First-principles data

r2SCAN+rVV10 run on H₂ on p(2×1)-O/W(110), 0.5 ML O in threefold hollows, 0.88 intact molecules per nm² (remark: at best metastable, as a reacted form is lower in r2SCAN+rVV10) finished: shortest nonbonded distance from adsorbate H to surface W = 3.44 Å, largest change in H-H bond length on adsorption = 0.003 Å